Computed values

formula & symmetry & functional & result \\
\hline
La2Co3 & P-3m1, #164 & r2SCAN+rVV10 & plasma frequency 3.09 eV; rms Fermi velocity 3.53 ×10⁵ m/s; resistivity times mean free path 20.7 ×10⁻¹⁶ Ω m²; lowest plasma frequency 1.58 eV; highest plasma frequency 3.62 eV; resistivity times mean free path along best axis 15.5 ×10⁻¹⁶ Ω m² \\
TiVSi2As2 & P4mm & DFT (r2SCAN) & plasma frequency 3.15 eV; rms Fermi velocity 3.86 ×10⁵ m/s; resistivity times mean free path 19.9 ×10⁻¹⁶ Ω m²; lowest plasma frequency 1.86 eV; highest plasma frequency 3.62 eV; resistivity times mean free path along best axis 15.2 ×10⁻¹⁶ Ω m² \\
BiMn(AsO4)2 & I-4m2, #119 & r2SCAN+U & plasma frequency 2.19 eV; rms Fermi velocity 2.69 ×10⁵ m/s; resistivity times mean free path 29.3 ×10⁻¹⁶ Ω m²; lowest plasma frequency 0.42 eV; highest plasma frequency 2.67 eV; resistivity times mean free path along best axis 19.8 ×10⁻¹⁶ Ω m² \\
Sr2GaSi2 & C2/m, #12 & DFT (r2SCAN) & plasma frequency 2.28 eV; rms Fermi velocity 3.79 ×10⁵ m/s; resistivity times mean free path 38.7 ×10⁻¹⁶ Ω m²; lowest plasma frequency 1.55 eV; highest plasma frequency 2.88 eV; resistivity times mean free path along best axis 25.2 ×10⁻¹⁶ Ω m² \\
Ti6Rh7Ga16 & Fm-3m, #225 & DFT (r2SCAN) & plasma frequency 2.33 eV; rms Fermi velocity 2.61 ×10⁵ m/s; resistivity times mean free path 26.2 ×10⁻¹⁶ Ω m² \\
La2Pt3CuP4 & P-4m2, #115 & DFT (r2SCAN) & plasma frequency 3.38 eV; rms Fermi velocity 5.47 ×10⁵ m/s; resistivity times mean free path 25.4 ×10⁻¹⁶ Ω m²; lowest plasma frequency 2.18 eV; highest plasma frequency 3.84 eV; resistivity times mean free path along best axis 20.0 ×10⁻¹⁶ Ω m² \\
CaCoGe3 & Cmmm, #65 & DFT (r2SCAN) & plasma frequency 3.16 eV; rms Fermi velocity 3.95 ×10⁵ m/s; resistivity times mean free path 21.0 ×10⁻¹⁶ Ω m²; lowest plasma frequency 2.82 eV; highest plasma frequency 3.40 eV; resistivity times mean free path along best axis 18.7 ×10⁻¹⁶ Ω m² \\
CrPd9Al2 & P4/mmm, #123 & DFT (r2SCAN) & plasma frequency 3.19 eV; rms Fermi velocity 2.79 ×10⁵ m/s; resistivity times mean free path 15.3 ×10⁻¹⁶ Ω m²; lowest plasma frequency 2.84 eV; highest plasma frequency 3.35 eV; resistivity times mean free path along best axis 14.3 ×10⁻¹⁶ Ω m² \\
Zr6RhBi & Pm-3, #200 & DFT (r2SCAN) & plasma frequency 3.05 eV; rms Fermi velocity 2.60 ×10⁵ m/s; resistivity times mean free path 15.0 ×10⁻¹⁶ Ω m² \\
Li2ZnGe & P63/mmc, #194 & DFT (r2SCAN) & plasma frequency 2.71 eV; rms Fermi velocity 7.35 ×10⁵ m/s; resistivity times mean free path 50.4 ×10⁻¹⁶ Ω m²; lowest plasma frequency 1.59 eV; highest plasma frequency 3.12 eV; resistivity times mean free path along best axis 37.6 ×10⁻¹⁶ Ω m² \\
Mn5Ga3 & Cmmm & DFT (r2SCAN) & plasma frequency 2.70 eV; rms Fermi velocity 2.59 ×10⁵ m/s; resistivity times mean free path 19.1 ×10⁻¹⁶ Ω m²; lowest plasma frequency 2.29 eV; highest plasma frequency 3.31 eV; resistivity times mean free path along best axis 13.2 ×10⁻¹⁶ Ω m² \\
Zr3SnO & Cmcm, #63 & DFT (r2SCAN) & plasma frequency 3.15 eV; rms Fermi velocity 3.46 ×10⁵ m/s; resistivity times mean free path 18.6 ×10⁻¹⁶ Ω m²; lowest plasma frequency 2.39 eV; highest plasma frequency 3.56 eV; resistivity times mean free path along best axis 15.7 ×10⁻¹⁶ Ω m² \\